{"formula": "amorphous In-Ga-O (In:Ga = 1:5)", "xc": "r2SCAN", "remark": "a learned potential made the glass", "average Bader charge of In [e]": 1.98, "average Bader charge of Ga [e]": 1.97, "average Bader charge of O [e]": -1.32}
{"formula": "In-doped Pbcn HfO2 (12.5 cat.% In) with compensating O vacancies on 3.12% of O sites", "case": "zero stress, one Hf28In4O62 special quasirandom structure (SQS)", "xc": "r2SCAN+rVV10", "average Bader charge of In [e]": 1.98, "average Bader charge of Hf [e]": 2.73, "average Bader charge of O [e]": -1.36}
{"formula": "indium and niobium co-doped HfO2, monoclinic P21/c polymorph, 12.5% and 12.5% of cation sites respectively", "case": "zero stress, one Hf24In4Nb4O64 special quasirandom structure (SQS)", "xc": "r2SCAN+rVV10", "average Bader charge of In [e]": 2.03, "average Bader charge of Hf [e]": 2.72, "average Bader charge of Nb [e]": 2.88, "average Bader charge of O [e]": -1.33}
{"formula": "polar orthorhombic (Pca21) Hf0.5Zr0.5O2 with In on 12.5% of the cation sites and compensating vacancies on 3.12% of the O sites", "case": "zero stress, one Hf14Zr14In4O62 special quasirandom structure (SQS)", "xc": "r2SCAN+rVV10", "average Bader charge of In [e]": 2.00, "average Bader charge of Hf [e]": 2.73, "average Bader charge of Zr [e]": 2.68, "average Bader charge of O [e]": -1.35}
{"formula": "polar orthorhombic (Pca21) Hf0.5Zr0.5O2 with In on 18.8% of the cation sites and compensating vacancies on 4.69% of the O sites", "case": "stress-free, one quasi-random Hf13Zr13In6O61 cell", "xc": "r2SCAN+rVV10", "remark": "the polar phase is strongly distorted; a more distorted form of the stress-free polar phase is lower", "average Bader charge of In [e]": 2.00, "average Bader charge of Hf [e]": 2.72, "average Bader charge of Zr [e]": 2.68, "average Bader charge of O [e]": -1.35}
{"formula": "tetragonal (P42/nmc) Hf0.5Zr0.5O2 co-doped with 6.25 at.% In and 6.25 at.% Ta (cation basis)", "case": "zero stress, one Hf14Zr14In2Ta2O64 special quasirandom structure (SQS)", "xc": "r2SCAN+rVV10", "average Bader charge of In [e]": 2.03, "average Bader charge of Hf [e]": 2.74, "average Bader charge of Zr [e]": 2.70, "average Bader charge of Ta [e]": 3.03, "average Bader charge of O [e]": -1.35}
{"formula": "tetragonal (P42/nmc) phase of HfO2 doped with In on 6.25% of cation sites, with 1.56% of the O sites vacant for charge compensation", "case": "zero stress, one Hf30In2O63 special quasirandom structure (SQS)", "xc": "r2SCAN+rVV10", "remark": "the tetragonal cell is distorted, and is tetragonal only on average", "average Bader charge of In [e]": 1.99, "average Bader charge of Hf [e]": 2.73, "average Bader charge of O [e]": -1.37}
{"formula": "random zinc-blende In0.75Al0.25P alloy", "xc": "r2SCAN", "average Bader charge of In [e]": 0.97, "average Bader charge of Al [e]": 2.20, "average Bader charge of P [e]": -1.28}